Compound & Case & Theory & Remark & Result \\
\hline
amorphous InGaZnO4 & O atom (neighbours Ga at 1.81 Å (which has 4 O), In at 2.16 Å (6 O), In at 2.26 Å (6 O); 3.22 Å from the defect) at an O vacancy with one H 3.5 Å away (charge 0; as H on metal; the missing O was bonded to 1 In, 1 Ga and 2 Zn; the metals nearest to the vacant site are Zn at 1.6 Å, Ga at 2.1 Å, Zn at 2.2 Å, Zn at 2.2 Å and Zn at 3.6 Å) & HSE06 on r2SCAN geometries & a learned potential made the glass; this form is never the stable one in HSE06 & s-projected atomic spin population (PAW sphere) 0.002 electrons; p-orbital spin population in the atom's PAW sphere 0.052 electrons \\
amorphous In-Ga-Zn-O (In:Ga:Zn = 1:3:2) & Ga atom (neighbours O at 1.88, 1.88 and 1.90 Å; nearest metal Zn at 2.98 Å; 2.13 Å from the defect) with the most spin in its sphere at an O vacancy holding one H (charge 0; as H on metal; the missing O was bonded to 2 Ga and 1 Zn; nearest metals Ga at 2.0 Å, Zn at 2.0 Å, Ga at 2.1 Å, Ga at 3.4 Å and Zn at 3.9 Å) & HSE06 on r2SCAN geometries & a learned potential made the glass; this form is never the stable one in HSE06 & s-projected atomic spin population (PAW sphere) 0.206 electrons; p-orbital spin population in the atom's PAW sphere 0.146 electrons; d-orbital spin population in the atom's PAW sphere -0.001 electrons \\